Computed values

Mn₂RuIr₆ (P1̄), 193Ir Mössbauer effect / r2SCAN meta-GGA / mean isomer shift δ with respect to metallic iridium 0.46 mm/s
CoO₂ (Pbcn) / r²SCAN+U / perceptual lightness L* 62 / CIE a* 3 / CIELAB yellow-blue coordinate b* -1 / chroma in the CIE L*a*b* colour space 3
Ca₄RuAg (C2/c) / r2SCAN meta-GGA / unscreened Drude plasma energy 2.59 eV / minimum unscreened plasma energy over polarizations 2.15 eV / lowest plasmon frequency 9.53 eV / plasmonic quality factor −ε1/ε2 at 633 nm 0.70 / absorptance averaged over the solar spectrum in the opaque limit 39 % / T_vis of a 10 nm film 40 %
C₃₀H₃₀N₂O₁₆Tm₂ (P1̄) / r²SCAN+rVV10 / per-atom electron population of the occupied C(2p) states 2.6 / band center ε_2p − E_VBM of occupied C states -4.48 eV / per-atom electron population of the occupied O(2p) states 4.7 / band center ε_2p − E_VBM of occupied O states -2.83 eV